Calculated properties

1T-PtSe2 monolayer, free-standing, with adjacent upper-face and lower-face Se vacancies at minimum separation and one Sn atom, where it lands, in a periodic sheet of 46 atoms by r2SCAN+rVV10 → E_HOMO − E_vac (atom side) -5.45 eV, bottom empty electronic level, measured from the vacuum level on the side where the atom sits -4.94 eV
single Ir atom on freestanding 1T-PtSe2 monolayer with one Se vacancy in the top Se layer, where it lands from above, in a periodic sheet of 47 atoms by HSE06+rVV10 on r2SCAN+rVV10 geometries → E_HOMO − E_vac (atom side) -6.06 eV, bottom empty electronic level, measured from the vacuum level on the side where the atom sits -4.22 eV
one Sn atom on free-standing pristine monolayer 1H-MoSe2, where it lands, in a periodic sheet of 81 atoms by r2SCAN+rVV10 → E_HOMO − E_vac (atom side) -4.65 eV, bottom empty electronic level, measured from the vacuum level on the side where the atom sits -3.96 eV
Fe single atom on free-standing 1L h-BN with a four-atom vacancy cluster (one N plus three neighbours) whose 6 rim atoms are substituted by O, where it lands, in a periodic sheet of 68 atoms by r2SCAN+rVV10 → E_HOMO − E_vac (atom side) -3.47 eV, bottom empty electronic level, measured from the vacuum level on the side where the atom sits -1.74 eV
one Al atom on free-standing monolayer 1T-PtS2 with one S vacancy in the upper face, where it lands from above, in a periodic sheet of 47 atoms by r2SCAN+rVV10 → E_HOMO − E_vac (atom side) -5.75 eV, bottom empty electronic level, measured from the vacuum level on the side where the atom sits -5.65 eV
one sodium atom on free-standing monolayer 1H-WS2 with a vacancy of one tungsten and all its six sulfur neighbours, where it lands, in a periodic sheet of 74 atoms by r2SCAN+rVV10 → E_HOMO − E_vac (atom side) -5.44 eV, bottom empty electronic level, measured from the vacuum level on the side where the atom sits -5.18 eV
one silver atom on an unsupported 1H-MoS2 monolayer with a pair of sulfur vacancies stacked directly above one another in the two faces, where it lands, in a periodic sheet of 79 atoms by HSE06+rVV10 on r2SCAN+rVV10 geometries → E_HOMO − E_vac (atom side) -5.47 eV, bottom empty electronic level, measured from the vacuum level on the side where the atom sits -4.33 eV
single Pd atom on freestanding 1T-PtSe2 monolayer with one Se vacancy in the top Se layer, where it lands from above, in a periodic sheet of 47 atoms by HSE06+rVV10 on r2SCAN+rVV10 geometries → E_HOMO − E_vac (atom side) -6.09 eV, bottom empty electronic level, measured from the vacuum level on the side where the atom sits -4.11 eV
Cr adatom on free-standing h-BN monolayer containing a four-atom nanopore (one N and its three nearest neighbours) with one H attached to each of its 6 rim atoms, where it lands, in a periodic sheet of 74 atoms by r2SCAN+rVV10 → E_HOMO − E_vac (atom side) -4.05 eV, bottom empty electronic level, measured from the vacuum level on the side where the atom sits -1.73 eV
1T-HfSe2 monolayer, free-standing, with adjacent upper-face and lower-face Se vacancies at minimum separation and one Mo atom, where it lands, in a periodic sheet of 46 atoms by r2SCAN+rVV10 → E_HOMO − E_vac (atom side) -4.90 eV, bottom empty electronic level, measured from the vacuum level on the side where the atom sits -4.61 eV
single Ni atom on freestanding monolayer 1H-WS2 with one W and three adjacent S atoms removed from the upper face, where it lands from above, in a periodic sheet of 77 atoms by r2SCAN+rVV10 → E_HOMO − E_vac (atom side) -5.56 eV, bottom empty electronic level, measured from the vacuum level on the side where the atom sits -5.13 eV
one Au atom on free-standing monolayer InSe with one Se vacancy in the upper face, where it lands from above, in a periodic sheet of 63 atoms by r2SCAN+rVV10 → E_HOMO − E_vac (atom side) -4.73 eV, bottom empty electronic level, measured from the vacuum level on the side where the atom sits -4.28 eV
isolated W atom on suspended single-layer h-BN containing a hexavacancy whose 6 edge atoms are each passivated by one H, where it lands, in a periodic sheet of 72 atoms by HSE06+rVV10 on r2SCAN+rVV10 geometries → E_HOMO − E_vac (atom side) -4.84 eV, bottom empty electronic level, measured from the vacuum level on the side where the atom sits -2.48 eV
lone vanadium adatom on suspended monolayer 1H-WS2 with a tungsten monovacancy, where it lands, in a periodic sheet of 80 atoms by r2SCAN+rVV10 → E_HOMO − E_vac (atom side) -5.18 eV, bottom empty electronic level, measured from the vacuum level on the side where the atom sits -4.84 eV
GaS monolayer, free-standing, with one top-side S point vacancy and one Al atom, where it lands from above, in a periodic sheet of 63 atoms by r2SCAN+rVV10 → E_HOMO − E_vac (atom side) -5.02 eV, bottom empty electronic level, measured from the vacuum level on the side where the atom sits -4.42 eV
one zinc atom on an unsupported 1H-WSe2 monolayer with a pair of selenium vacancies stacked directly above one another in the two faces, where it lands, in a periodic sheet of 79 atoms by r2SCAN+rVV10 → E_HOMO − E_vac (atom side) -4.79 eV, bottom empty electronic level, measured from the vacuum level on the side where the atom sits -4.29 eV
one Rh atom on a free-standing trigonal-prismatic (1H) WS2 monolayer missing one S atom from its upper face, where it lands from above, in a periodic sheet of 80 atoms by HSE06+rVV10 on r2SCAN+rVV10 geometries → E_HOMO − E_vac (atom side) -6.01 eV, bottom empty electronic level, measured from the vacuum level on the side where the atom sits -4.30 eV
one Cu atom on free-standing pristine monolayer WSe2 in the 1H phase, under 4% biaxial tension, where it lands, in a periodic sheet of 81 atoms by r2SCAN+rVV10 (remark: the spin state depends on the k-mesh) → E_HOMO − E_vac (atom side) -4.20 eV, bottom empty electronic level, measured from the vacuum level on the side where the atom sits -4.11 eV
single Cu atom on freestanding 1T-ZrS2 monolayer with one S vacancy in the top S layer, where it lands from above, in a periodic sheet of 47 atoms by HSE06+rVV10 on r2SCAN+rVV10 geometries (remark: the spin state depends on the k-mesh) → E_HOMO − E_vac (atom side) -5.23 eV, bottom empty electronic level, measured from the vacuum level on the side where the atom sits -4.94 eV
one nickel atom on an unsupported, defect-free monolayer of 1H-MoS2, where it lands, in a periodic sheet of 81 atoms by HSE06+rVV10 on r2SCAN+rVV10 geometries → E_HOMO − E_vac (atom side) -6.14 eV, bottom empty electronic level, measured from the vacuum level on the side where the atom sits -4.12 eV
1T-HfSe2 monolayer, free-standing, with adjacent upper-face and lower-face Se vacancies at minimum separation and one Ni atom, where it lands, in a periodic sheet of 46 atoms by r2SCAN+rVV10 (remark: the spin state depends on the k-mesh) → E_HOMO − E_vac (atom side) -4.95 eV, bottom empty electronic level, measured from the vacuum level on the side where the atom sits -4.82 eV
one Y atom on free-standing monolayer 1H-MoS2 with a 21.8° tilt boundary of pentagons and heptagons, with Mo-Mo bonds, where it lands, in a periodic sheet of 120 atoms by HSE06+rVV10 on r2SCAN+rVV10 geometries (remark: the cell has a second, opposite boundary) → E_HOMO − E_vac (atom side) -5.38 eV, bottom empty electronic level, measured from the vacuum level on the side where the atom sits -4.65 eV
lone Rh atom on unsupported monolayer 1H-MoS2 with one S vacancy on the upper face, under 6% in-plane biaxial tension, where it lands from above, in a periodic sheet of 80 atoms by HSE06+rVV10 on r2SCAN+rVV10 geometries → E_HOMO − E_vac (atom side) -6.03 eV, bottom empty electronic level, measured from the vacuum level on the side where the atom sits -5.23 eV
isolated silver atom on a free-standing hexagonal BN monolayer with a quadruple vacancy, formed by removing one B atom and the three atoms bonded to it, where it lands, in a periodic sheet of 68 atoms by r2SCAN+rVV10 → E_HOMO − E_vac (atom side) -3.61 eV, bottom empty electronic level, measured from the vacuum level on the side where the atom sits -2.66 eV